Computed values

According to r²SCAN on r²SCAN+rVV10 geometries, an O atom (in C9H17HfN2O3; bonded to H and O; donating an H bond to O) of the adsorbed product of the step O-Hf(C5H5)(NMe2)2* + O3 → O-Hf(C5H5)(NMe2)(NMeCH2-OOOH)* (earlier: HfCp(NMe2)3 binds at O-H and loses NMe2 as HNMe2) on (101) face of alpha-cristobalite SiO2 carrying 4.9 hydroxyls per square nanometre as single silanols (adsorbed at a surface density of 0.61 × 10¹⁴ per cm²) (remark: the product may have lower forms; less sure, as electrons probably drifted into a level that the hole pulls down) has a final-state Bader charge of O, including the core-hole charge of -0.43 e and an extra electrons in the adsorbate's Bader volumes with the core hole relative to the ground state (overestimate of charge transfer) of 0.10. At the RPBE at r²SCAN's lattice level, the B_Be-H_i associate in bromellite (beryllium oxide) (charge -2, C1 symmetry, local vibrational mode: the 2nd highest of 3, a bend or wag of H across its bond to B) shows a harmonic frequency of 1303 1/cm.